Simulation summary

Crystal & Symmetry & Functional & Result \\
\hline
Cu$_6$AuZn$_5$ & Immm, No. 71 & r2SCAN & distance between the nearest copper and zinc atoms 2.48 angstrom; distance between the nearest copper and gold atoms 2.65 angstrom \\
Cs$_2$SrSnO$_4$ & I$\bar{4}$, No. 82 & r2SCAN & distance between the nearest tin and oxygen atoms 1.97 angstrom; distance between the nearest strontium and oxygen atoms 2.37 angstrom; distance between the nearest cesium and oxygen atoms 2.98 angstrom \\
Heusler Fe$_2$TiSb & - & r2SCAN & distance between the nearest iron and antimony atoms 2.63 angstrom; distance between the nearest iron and titanium atoms 2.63 angstrom \\
NbVMo$_2$B$_4$ & Amm2, No. 38 & r2SCAN & smallest boron–boron separation d$_{min}$ 1.79 angstrom; distance between the nearest vanadium and boron atoms 2.28 angstrom; distance between the nearest molybdenum and boron atoms 2.31 angstrom; distance between the nearest niobium and boron atoms 2.35 angstrom \\
PtSnSi & R$\bar{3}$m, No. 166 & r2SCAN & distance between the nearest platinum and silicon atoms 2.42 angstrom; distance between the nearest platinum and tin atoms 2.80 angstrom \\
Yb$_3$Cu$_6$Sn$_5$ & Immm, No. 71 & r2SCAN & distance between the nearest copper and tin atoms 2.59 angstrom; distance between the nearest ytterbium and copper atoms 3.08 angstrom \\
ZrPt$_4$In & Cmcm, No. 63 & r2SCAN & distance between the nearest platinum and indium atoms 2.71 angstrom; smallest platinum–platinum separation d$_{min}$ 2.77 angstrom; distance between the nearest zirconium and platinum atoms 2.79 angstrom \\
La$_2$Rh$_6$SnB & R$\bar{3}$m, No. 166 & r2SCAN & distance between the nearest rhodium and boron atoms 2.06 angstrom; distance between the nearest rhodium and tin atoms 2.64 angstrom; distance between the nearest lanthanum and rhodium atoms 3.00 angstrom \\
CsGdSe$_2$ & R$\bar{3}$m, No. 166 & r2SCAN+rVV10 & distance between the nearest gadolinium and selenium atoms 2.91 angstrom; distance between the nearest cesium and selenium atoms 3.57 angstrom \\
Mn$_2$P$_4$O$_{13}$ & C222$_1$, No. 20 & r2SCAN+U & distance between the nearest phosphorus and oxygen atoms 1.49 angstrom; distance between the nearest manganese and oxygen atoms 1.87 angstrom \\
SrInPuCl$_6$ & P$\bar{3}$1c, No. 163 & r2SCAN+U & distance between the nearest plutonium and chlorine atoms 2.74 angstrom; distance between the nearest strontium and chlorine atoms 2.90 angstrom; distance between the nearest indium and chlorine atoms 3.21 angstrom \\
Heusler Ru$_2$MnGa & - & r2SCAN & distance between the nearest ruthenium and gallium atoms 2.58 angstrom; distance between the nearest ruthenium and manganese atoms 2.58 angstrom \\